Calculated properties

* rutile-type ruthenium oxide: PBE+D3 spin moment of Ru 0.00 μB
* CsCl-type RuGa: AM05 spin moment of Ru 0.00 μB